First-principles data

HSEsol run on RbLiZn3S4 [R3m, No. 160] finished: formation enthalpy = -1.09 eV atom⁻¹
GGA-PBE run on Ba3Sb [Pm-3m] finished: formation enthalpy = -0.51 eV atom⁻¹